- ScSbSe2Te, sheet: DFT (PBE) (remark: doubtful) ionization potential 5.95 eV
- bismuth triselenide (Bi2Se3), 2D form: optB88-vdW ionization potential 6.18 eV
- SnPt2S2Te3Se, sheet, +2.4% uniaxial strain along a shortest lattice vector: DFT (r2SCAN) (remark: doubtful) ionization potential 5.57 eV
- GeS, sheet, +2.4% uniaxial strain in its plane, at right angles to a shortest lattice vector, other dimensions held: DFT (LDA) ionization potential 4.92 eV
- SnGeSb4Te8, 2D form, +0.8% in-plane uniaxial strain perpendicular to the shortest lattice vector: hybrid DFT (HSE06) (remark: doubtful: the k-points may have missed a band edge, or a crossing of bands) ionization potential 5.36 eV
- SnPtSe4, 2D form, biaxial in-plane strain ε = +1%: HSE06@PBE ionization potential 6.01 eV
- indium(II) telluride (InTe), 2D form: DFT (PBE) ionization potential 5.42 eV
- WSeTe, 2D form, biaxial in-plane strain ε = -1.2%: r2SCAN+rVV10 ionization potential 4.95 eV
- MoS2, sheet: HSE06@PBE ionization potential 6.06 eV
- GeSn3O4, 2D form: hybrid DFT (HSE06) (remark: doubtful) ionization potential 5.88 eV
- GeSb2Se2Te2, 2D form: DFT (PBE) (remark: doubtful) ionization potential 4.37 eV
- SnGeO2, sheet: rev-vdW-DF2 ionization potential 5.81 eV
- SnSb2Te4, sheet, +3% biaxial strain in its plane: HSE06@PBE ionization potential 5.22 eV
- antimony tritelluride (Sb2Te3), 2D form: PW91 ionization potential 4.99 eV
- Zr2SSe3, sheet: DFT (PBEsol) ionization potential 5.68 eV
- MoO3, sheet, +0.5% biaxial strain in its plane: HSE06@PBE ionization potential 9.61 eV
- MoW3Se8, 2D form, biaxial in-plane strain ε = +2%: DFT (PBEsol) ionization potential 5.29 eV
- Mo2S3Se, 2D form: DFT (PBEsol) (remark: doubtful) ionization potential 5.57 eV
- tungsten disulphide (WS2), 2D form: DFT (PBE) ionization potential 5.69 eV
- CuTe2Cl, 2D form, biaxial in-plane strain ε = +1.2%: HSE06+D3(BJ) ionization potential 5.92 eV
- As2SeTe2, 2D form: HSEsol ionization potential 5.23 eV
- hafnium dioxide (HfO2), 2D form: DFT (PBE) ionization potential 7.88 eV
- MgZnCl4, 2D form: DFT (PBEsol) ionization potential 7.81 eV
- CdBi2Te4, 2D form, cell parameters taken from MnBi2Te4: WC ionization potential 5.15 eV